At the DFT-PBEsol level, the (110) surface of CoNi (P4/mmm) (5.2 Å film) shows a surface energy γ of 2.87 J/m^2.
According to BLYP, the CdMgSSe (11-20) surface (P3m1, trigonal) (film thickness 8.3 Å) (remark: doubtful: it includes the strain energy of another functional's geometry) has a surface energy γ of 0.32 J/m^2.
According to WC, the wurtzite InSb (10-10) surface (P6_3mc, hexagonal) (film thickness 4.0 Å) (remark: doubtful: it includes the strain energy of another functional's geometry) has a surface energy γ of 0.38 J/m^2.
According to PET-MAD-S 1.6 (machine-learned potential), the BaF4Zn (1 1 0) surface (Cmc2_1, orthorhombic) (film thickness 8.0 Å) has a surface energy γ of 0.64 J/m^2.
At the DFT-PBEsol level, the (010) surface of Ga3As2Sb (Imm2) (12.3 Å film) shows a surface energy γ of 0.69 J/m^2.
According to PET-OMat-S (machine-learned potential), the Si4TaTi (1 1 0) surface (F222, orthorhombic) (film thickness 6.3 Å) has a surface energy γ of 2.32 J/m^2.
According to MACE-MPA-0 (machine-learned potential), the Mg3P2 (11-20) surface (P-3m1, trigonal) (film thickness 10.3 Å) has a surface energy γ of 0.80 J/m^2.
At the DFT-PBEsol level, the CK2Sn2Te (11-20) surface (P3m1, trigonal) (film thickness 3.8 Å) shows a surface energy γ of 0.18 J/m^2.
According to DFT (LDA), the (001) surface of ScAg2 (I4/mmm) (4.5 Å film) (remark: doubtful: it includes the strain energy of another functional's geometry) has a surface energy γ of 1.62 J/m^2.
According to SevenNet-0 (machine-learned potential), the (111) surface of fluorite-type CoSi2 (Fm-3m) (15.4 Å film) has a surface energy γ of 0.86 J/m^2.
At the DFT (LDA) level, the CGe2Si (11-20) surface (P3m1, trigonal) (film thickness 3.5 Å) (remark: doubtful: it includes the strain energy of another functional's geometry) shows a surface energy γ of 0.55 J/m^2.
According to DFT-PBE, the gamma-ClCu (1 1 0) surface (film thickness 9.6 Å) (remark: doubtful: the cells may differ in a second way, such as a distortion that only some of them made, so their differences needn't come from the stated change) has a surface energy γ of -0.03 J/m^2.
According to RPBE, the Ag2HgSr (0 0 1) surface (Cmcm, orthorhombic) (film thickness 11.3 Å) (remark: doubtful: it includes the strain energy of another functional's geometry) has a surface energy γ of 0.69 J/m^2.
At the optB86b-vdW level, the NbO4Y (1 0 0) surface (P2_1, monoclinic) (film thickness 15.3 Å) (remark: doubtful: it includes the strain energy of another functional's geometry) shows a surface energy γ of 1.32 J/m^2.
At the DFT (LDA) level, the Cd (1 0 0) surface (I4/mmm, tetragonal) (film thickness 13.4 Å) (remark: doubtful: it includes the strain energy of another functional's geometry) shows a surface energy γ of 0.70 J/m^2. Measurements on Cd (phase not stated) find a mean surface energy of 0.675 J/m² (563 to 573 K).
According to DFT-PBEsol, the Mo (1 1 1) surface (film thickness 5.4 Å) has a surface energy γ of 3.42 J/m^2. As measured, Mo (bcc, Im-3m) has a mean surface energy of 2.2 J/m².
According to DFT-PBEsol, the O5TaV (0 1 0) surface (P2_1/m, monoclinic) (film thickness 3.7 Å) has a surface energy γ of 0.53 J/m^2.
According to DFT-PBEsol, the (010) surface of brookite TiO2 (Pbca) (9.2 Å film) has a surface energy γ of 1.02 J/m^2. When TiO2 (brookite, Pbca) is measured, the mean surface energy is 1 J/m² (calorimetry).
At the DFT-PBE level, the (11-20) surface of wurtzite InN (P63mc) (7.1 Å film) (remark: doubtful: it includes the strain energy of another functional's geometry) shows a surface energy γ of 1.28 J/m^2.
At the r2SCAN+rVV10 level, the rock salt CrTe (0 0 1) surface (film thickness 11.4 Å) (remark: doubtful: it includes the strain energy of another functional's geometry) shows a surface energy γ of 0.55 J/m^2.
At the DFT-PBE level, the AlHO2 (0 0 1) surface (Pa-3, cubic) (film thickness 11.9 Å) (remark: doubtful: it includes the strain energy of another functional's geometry) shows a surface energy γ of 0.68 J/m^2. Measurements on AlHO2 (boehmite, Cmcm) find a mean surface energy of 0.5 J/m² (surface enthalpy).
According to DFT (LDA), the ScSn3 (0001) surface (P6_3/mmc, hexagonal) (film thickness 11.3 Å) (remark: doubtful: it includes the strain energy of another functional's geometry) has a surface energy γ of 0.55 J/m^2.
At the DFT-PBE level, the (010) surface of PtPdTe4 (P21/c) (9.9 Å film) shows a surface energy γ of 0.31 J/m^2.
According to DFT-PBE, the (001) surface of perovskite BaZrS3 (Pnma) (10.5 Å film) (remark: doubtful: a label or description may not fit the structure that was computed) has a surface energy γ of 0.50 J/m^2.